First-principles data

DFT-r2SCAN run on Mn2WAl [Fm-3m] finished: highest magnetic moment on any atom = 3.23 Bohr magnetons, magnetization = 1.05 T, unsigned degree of spin polarisation at E_F = 4 %